Computed values

RuGeO₄ (010) [Cmmm, no. 65], 6.3 Å film
functional: PBEsol
average nearest-neighbour interatomic distance: 1.858 Å
film thickness (nucleus to nucleus): 5.784 Å
shortest interatomic contact: 1.816 Å

Sc₃Sb₃Se₂STe₆, free-standing 2D crystal
functional: PBEsol
average nearest-neighbour interatomic distance: 2.827 Å
out-of-plane distance between the outermost atoms: 6.791 Å
lattice parameter a: 7.010 Å
mean bond length at the Se site for 6-fold coordination: 2.925 Å
mean bond length at the S site for 6-fold coordination: 2.868 Å

PtSSe [P3m1], sheet, 3 layers
functional: rev-vdW-DF2
average nearest-neighbour interatomic distance: 2.457 Å
out-of-plane distance between the outermost atoms: 12.55 Å
avg. interlayer spacing: 5.001 Å

cobalt aluminide (101̄0) [R3̄m, no. 166], 6.3 Å film
functional: PBE
average nearest-neighbour interatomic distance: 2.429 Å
film thickness (nucleus to nucleus): 5.105 Å
shortest interatomic contact: 2.413 Å

BiSbSe3 [Pnma], (100) surface, 11.6 Å film
functional: PBE
average nearest-neighbour interatomic distance: 2.718 Å
film thickness (nucleus to nucleus): 11.76 Å
shortest interatomic contact: 2.589 Å

NbTiO₄ (100) [Cmmm, no. 65], 6.6 Å film
functional: PBEsol
average nearest-neighbour interatomic distance: 1.896 Å
film thickness (nucleus to nucleus): 6.227 Å
shortest interatomic contact: 1.810 Å

AlTaCSi (112̄0) [R3m, no. 160], 7.6 Å film
functional: r2SCAN
average nearest-neighbour interatomic distance: 2.124 Å
film thickness (nucleus to nucleus): 6.498 Å
shortest interatomic contact: 1.988 Å

ordered Zr₀.₅Ti₀.₅Si₂ (010) [Amm2, no. 38], 7.2 Å film
functional: PBEsol
average nearest-neighbour interatomic distance: 2.491 Å
film thickness (nucleus to nucleus): 5.937 Å
shortest interatomic contact: 2.377 Å

ordered Cd₀.₅Zn₀.₅Se₀.₅Te₀.₅ (112̄0) [P3m1, no. 156], 4.3 Å film
functional: PBEsol
average nearest-neighbour interatomic distance: 2.479 Å
film thickness (nucleus to nucleus): 3.061 Å
shortest interatomic contact: 2.372 Å

HfZr2S6 [P-3m1], (11-20) surface, 9.3 Å film
functional: LDA
average nearest-neighbour interatomic distance: 2.468 Å
film thickness (nucleus to nucleus): 8.577 Å
shortest interatomic contact: 2.453 Å

ordered Ta₀.₅Nb₀.₅C (101̄0) [R3̄m, no. 166], 4.6 Å film
functional: PBE
average nearest-neighbour interatomic distance: 2.058 Å
film thickness (nucleus to nucleus): 3.439 Å
shortest interatomic contact: 2.015 Å

α-cristobalite SiO2 [P41212], (001) surface, 5.3 Å film
functional: r2SCAN
average nearest-neighbour interatomic distance: 1.563 Å
film thickness (nucleus to nucleus): 4.191 Å
shortest interatomic contact: 1.515 Å

epsilon-FeSi [P213], (001) surface, 11.2 Å film
functional: PBE
remark: doubtful
average nearest-neighbour interatomic distance: 2.292 Å
film thickness (nucleus to nucleus): 9.627 Å
shortest interatomic contact: 2.271 Å

Pd₆GeSi₂ (101̄0) [P6̄2m, no. 189], 11.3 Å film
functional: r2SCAN
average nearest-neighbour interatomic distance: 2.408 Å
film thickness (nucleus to nucleus): 9.737 Å
shortest interatomic contact: 2.343 Å

Ga₃As₂Sb (100) [Imm2, no. 44], 6.2 Å film
functional: PBEsol
average nearest-neighbour interatomic distance: 2.480 Å
film thickness (nucleus to nucleus): 4.789 Å
shortest interatomic contact: 2.430 Å

niobium, slab model of the (111) surface, about 10 Å thick, with Au for the outermost Nb
functional: PBE
average nearest-neighbour interatomic distance: 2.732 Å
out-of-plane distance between the outermost atoms: 9.144 Å
distance from a substituted site to the nearest host atom in the film: 2.693 Å

Ga2AlAs3 [Imm2], (010) surface, 18.1 Å film
functional: r2SCAN
average nearest-neighbour interatomic distance: 2.441 Å
film thickness (nucleus to nucleus): 16.49 Å
shortest interatomic contact: 2.419 Å

rock-salt nickel(II) oxide (001), 10.2 Å film
functional: PBEsol
remark: doubtful
average nearest-neighbour interatomic distance: 1.971 Å
film thickness (nucleus to nucleus): 8.509 Å
shortest interatomic contact: 1.904 Å

2H-calcium digermanide (112̄0), 8.0 Å film
functional: PBEsol
average nearest-neighbour interatomic distance: 2.639 Å
film thickness (nucleus to nucleus): 6.642 Å
shortest interatomic contact: 2.412 Å

In₂Ga₄Se₃Te₂S, free-standing 2D crystal
functional: PBEsol
average nearest-neighbour interatomic distance: 2.473 Å
out-of-plane distance between the outermost atoms: 5.154 Å
lattice parameter a: 6.738 Å
length of lattice vector b: 6.742 Å
mean bond length at the In site for 4-fold coordination: 2.666 Å
mean bond length at the Ga site for 4-fold coordination: 2.511 Å

CuPt-ordered GaP₀.₅As₀.₅ (112̄0), 6.0 Å film
functional: PBE
average nearest-neighbour interatomic distance: 2.394 Å
film thickness (nucleus to nucleus): 4.564 Å
shortest interatomic contact: 2.346 Å

titanium monoselenide, slab model of the (100) surface, about 10 Å thick, with S for the outermost Se
functional: PBEsol
average nearest-neighbour interatomic distance: 2.429 Å
out-of-plane distance between the outermost atoms: 9.445 Å
distance from a substituted site to the nearest host atom in the film: 2.322 Å

RuCuAl₄ (100) [I422, no. 97], 6.0 Å film
functional: PBE
average nearest-neighbour interatomic distance: 2.511 Å
film thickness (nucleus to nucleus): 4.738 Å
shortest interatomic contact: 2.493 Å

FeCoAs₂ (010) [Pmn2₁, no. 31], 15.6 Å film
functional: PBEsol
remark: doubtful
average nearest-neighbour interatomic distance: 2.305 Å
film thickness (nucleus to nucleus): 15.02 Å
shortest interatomic contact: 2.286 Å